DFT results

Formula & Symmetry & Case & Functional & Remark & Result \\
\hline
ordered CsMgBr₁.₅I₁.₅ & P6̄m2 & copper dopant on a magnesium site, 1 in 6 & DFT (LDA) & - & M_tot per cell 1 Bohr magnetons; largest atomic spin magnetic moment 0.324 Bohr magnetons \\
orthorhombic PdSi(001) surface & - & 12.2 Å film & DFT-PBE & doubtful: it includes the strain energy of another functional's geometry & surface energy γ 1.53 J m-2 \\
ordered Cd₀.₅Hg₀.₅S & R3m & neutral fluorine interstitial, 28-atom cell, from the pure elements & SevenNet-0 (machine-learned potential) & - & energy of formation -1.81 eV \\
GaAl₅N₆ & Cm & - & DFT-HSE06 & - & calculated largest energy gap near the Fermi level 4.947 eV; calculated energy gap between occupied and unoccupied states 4.947 eV \\
CoPdGeSi & P4mm & - & DFT-PBE & - & ⟨v_F⟩ 3.555 10⁵ m/s; shear modulus (VRH average) 42.33 GPa; VRH-averaged elastic modulus E 116.3 GPa; elastic modulus C11 165.7 GPa; elastic modulus C12 155.3 GPa; elastic modulus C13 130.5 GPa \\
HfSSe & Cm & - & PBE+D3(BJ) & - & average volume per atom 23.0 Å3/atom \\
ScInAl₂O₆ & P3̄m1 & neutral oxygen vacancy (site 1 of 3), 30-atom cell & DFT-PBEsol & - & calculated largest energy gap near the Fermi level 2.099 eV; calculated energy gap between occupied and unoccupied states 0.352 eV \\
AlCo3 & Pm-3m & - & EAM (force field) & - & average volume per atom 12.4 Å3/atom \\
MgSnN₂ & P3m1 & neutral magnesium vacancy, under -2% of biaxial strain in the (0001) plane, 36-atom cell, from the pure elements & r2SCAN+rVV10 & doubtful: it includes the strain energy of another functional's geometry & energy of formation 6.64 eV \\
MgCdZnTe3 & P63mc & (10-10) surface, 3.9 Å film & DFT (LDA) & doubtful: it includes the strain energy of another functional's geometry & surface energy γ 0.37 J m-2 \\
ordered Cd₀.₅Hg₀.₅S₀.₅Se₀.₅(112̄0) surface & R3m & 6.5 Å film & PBE+D3 & - & E_vac − E_CBM 3.93 eV \\
InGaAlAs3 & Cm & (010) surface, 4.1 Å film & DFT-PBEsol & - & nearest-neighbor distance averaged over all atoms 2.443 Å; film thickness (nucleus to nucleus) 2.623 Å; closest atom–atom distance 2.408 Å \\